First-principles data

Q: What does r2SCAN give for Ba4YMg5 (P4/mmm, No. 123)?
A: The magnetisation μ0M is 0.005 T and the spin polarization at the Fermi level is -5 %.

Q: What does r2SCAN give for Ba2TiIrO6 (Fm-3m)?
A: The magnetisation μ0M is 0.091 T and the spin polarization at the Fermi level is -97 %.